* MgAg₄Al (space group Amm2): r2SCAN meta-GGA ε_2^inter(0.5 eV) 70, ε_2^inter(0.75 eV) 23, ε_2^inter(1 eV) 13, ε_2^inter(1.25 eV) 10, ε_2^inter(1.5 eV) 8.6, ε_2^inter(2 eV) 11